Task: estimate the DFT-r2SCAN result for RhSn (Pnma) (biaxially strained by -2.4% in the (100) plane).
Answer: unit-cell parameter a 5.979 angstrom, unit-cell parameter b 3.812 angstrom, cell parameter along the c axis 6.448 angstrom, crystal density 10.02 g/cc, average nearest-neighbor distance 2.642 angstrom and min. Rh–1NN distance 2.642 angstrom

Q: What does PET-OMat-S (machine-learned potential) give for Al8IrNi2PtRh4 (Imm2)?
A: The volume is 13.4 Å³/atom.

Task: estimate the DFT (LDA) result for CoIn5Y (P4/mmm) (under uniaxial strain of +2.4% in the [001] direction, other dimensions fixed).
Answer: mean density of states in a window of roughly ±0.2 eV centred on EF 0.357 states/eV per atom, strain energy 5.188 meV atom⁻¹ and σ (uniaxial, tension positive) 3.392 GPa

Task: estimate the DFT (LDA) result for MgO3Sn2 (C2/m) (biaxially strained by -2% in the (001) plane).
Answer: CBM effective mass 0.64 m_0

Task: estimate the rev-vdW-DF2 result for Mo2STe7V2 (P3m1) (uniaxially strained by -0.5% along [0001]).
Answer: unit-cell parameter a 3.509 angstrom, cell parameter along the c axis 27.10 angstrom, crystal density 7.006 g/cc, average nearest-neighbor distance 2.660 angstrom, min. Mo–1NN distance 2.723 angstrom and longest Mo bond length in the first coordination shell 2.728 angstrom

Q: What does DFT-PBEsol give for Mg4SSe2Te (R3m)?
A: The ΔEf is -1.14 eV/atom.

Task: estimate the DFT-PBEsol result for As4Zr3 (I-43d).
Answer: volume 18.8 Å³/atom

Task: estimate the LAK result for AlIn2N3 (P3m1).
Answer: calculated lowest direct bandgap 0.938 eV

Q: What does DFT-PBEsol give for Ag3AuS2 (R32)?
A: The CBM effective mass is 0.41 m_0.

Q: What does vdW-DF-C09 give for BC3V6 (R3) (remark: doubtful: it includes the strain energy of another functional's geometry)?
A: The ΔEf is -0.53 eV/atom.

Task: estimate the DFT-PBEsol result for Ni2Pd2Sn3 (Amm2) (in the Ni2Cu2Sn3 lattice).
Answer: mean density of states in a window of roughly ±0.2 eV centred on EF 0.544 states/eV per atom, Hill shear modulus 32.61 GPa, E_VRH 91.26 GPa, VRH Poisson's ratio 0.399, longitudinal wave velocity of the polycrystalline aggregate 4.442 km/s and aggregate shear-wave velocity VS 1.820 km/s

Q: What does DFT-r2SCAN give for STe (P1) (external pressure of 2 GPa) (remark: doubtful: it relaxed to a cell whose proportions differ from the given one's by over 8%)?
A: The calculated band gap is 0.98 eV.

Q: What does r²SCAN+rVV10 give for C16Co2F24Se8 (P-1)?
A: The crystal density is 3.180 g/cc, the average nearest-neighbor distance is 1.465 angstrom, the unit-cell parameter b is 9.763 angstrom and the average first-shell bond length around the Se site is 1.870 angstrom.

Task: estimate the SevenNet-l3i5 (machine-learned potential) result for NbPtTa (P4/nmm).
Answer: ΔEf -0.39 eV/atom

Q: What does DFT (LDA) give for Au2Sb2Sn (R-3m) (biaxially strained by +3% in the (0001) plane)?
A: The mean density of states in a window of roughly ±0.2 eV centred on EF is 0.502 states/eV per atom, the strain energy is 8.152 meV atom⁻¹ and the average in-plane stress (tensile positive) is 1.983 GPa.

Q: What does DFT-PBEsol give for BaLi4Se3 (Cmcm)?
A: The ΔEf is -1.44 eV/atom.

Q: What does DFT-r2SCAN give for BaPtS6Te (P-31c)?
A: The volume is 26.5 Å³/atom.

Task: estimate the DFT-PBEsol result for RbSrRhF6 (F-43m) (remark: without LO-TO splitting).
Answer: highest Γ-point phonon frequency 555 1/cm

Task: estimate the DFT-PBEsol result for powellite (CaMoO4) (strained +6.75% in shear between [110] and [001]).
Answer: CBM effective mass 2.74 m_0

Q: What does CAM-B3LYP give for Y2H2BrI3 (P-3m1) (P-3m1 order with 20% unlike pairs)?
A: The calculated band gap is 6.81 eV.

Task: estimate the r²SCAN-L result for Bi3S3Se2 (I4/mmm).
Answer: mean density of states in a window of roughly ±0.4 eV centred on EF 0.471 states/eV per atom

Q: What does PET-OMat-S (machine-learned potential) give for Ag2AuSn4 (C2/m)?
A: The bulk modulus K is 56 GPa.

Q: What does DFT-HSE06 give for Nb2Co2SiGe (P-4m2)?
A: The ΔEf is -0.50 eV/atom.

Task: estimate the r²SCAN+D3(BJ)-ATM result for ZrTi3B2 (P-1) (+1.5% biaxial strain in the (100) plane, other dimensions held).
Answer: mean density of states in a window of roughly ±0.4 eV centred on EF 0.710 states/eV per atom, strain energy 7.102 meV atom⁻¹ and average in-plane stress (tensile positive) 5.252 GPa